vacant O site near the boundary between non-crystalline HfO2 and non-crystalline InGaZn4O7, 6.7 Å into the amorphous InGaZn4O7 from interface 1, at a site bonded to 2 Ga + 1 Zn / HISS (remark: one site in one model; a metastable level in HSE06; the same calculation in HSE06 missed its lab check) / +1/0 trap level above the valence band edge of amorphous InGaZn4O7: 2.35 eV
vacant O site near the boundary between non-crystalline Al2O3 and non-crystalline InGaZn4O7, 0.7 Å into the amorphous Al2O3 from interface 1, at a site bonded to 2 Al + 1 Zn / HISS (remark: one site in one model; a metastable level in HSE06; includes a wider rearrangement of the stack; the same calculation in HSE06 missed its lab check) / +1/0 trap level above the valence band edge of amorphous InGaZn4O7: 3.10 eV